Computed values

Crystal & Space group & Functional & Calculated minimum direct band gap [eV] \\
\hline
tetragonal PbTiO3 & P4mm & PBE0 & 4.591 \\
BaAl2TiO6 & P4/mmm & revPBE & 0.901 \\
tetragonal ordered Cs0.5Rb0.5PbBr3 & No. 123 & PBEsol & 1.415 \\
SnSi2O6 & C2 & PBE & 3.454 \\